[r²SCAN] NbTi8 [I4/mmm]: position of the reflectivity dip = 510 nm, dip reflectivity R_dip = 50 %
[r²SCAN] ScAgZnIn [F-43m]: position of the reflectivity dip = 490 nm, dip reflectivity R_dip = 48 %
[r²SCAN] AuPdRhNb [I-4m2]: position of the reflectivity dip = 530 nm, dip reflectivity R_dip = 53 %
[r²SCAN] ZnCuScY [F-43m]: position of the reflectivity dip = 440 nm, dip reflectivity R_dip = 28 %
[r2SCAN+rVV10] SnLaOSe2 [P4/nmm]: position of the reflectivity dip = 640 nm, dip reflectivity R_dip = 21 %
[r²SCAN] Cu4PdPa [F-43m]: position of the reflectivity dip = 580 nm, dip reflectivity R_dip = 46 %
[r²SCAN] Sr2CuZn3Ge4 [P-4m2]: position of the reflectivity dip = 580 nm, dip reflectivity R_dip = 43 %
[r2SCAN+rVV10] Zr2PI2 [P-3m1]: position of the reflectivity dip = 540 nm, dip reflectivity R_dip = 21 %
[r²SCAN] Ca3LaPt2 [Pmc21]: position of the reflectivity dip = 430 nm, dip reflectivity R_dip = 22 %
[r²SCAN] BiInPt6 [P4/mmm]: position of the reflectivity dip = 550 nm, dip reflectivity R_dip = 59 %
[r²SCAN] ScIrPtAl [F-43m]: position of the reflectivity dip = 460 nm, dip reflectivity R_dip = 29 %
[r2SCAN+rVV10] CdHg3H4 [Immm]: position of the reflectivity dip = 670 nm, dip reflectivity R_dip = 31 %